Simulation summary

crystal & space group & functional & mean Bader basin volume V$_{Bader}$ of Ca [Å3] & mean Bader basin volume V$_{Bader}$ of Zn [Å3] & mean Bader basin volume V$_{Bader}$ of In [Å3] \\
\hline
Ca$_3$Zn$_2$In & P4/mmm & r²SCAN & 15.5 & 33.6 & 40.4 \\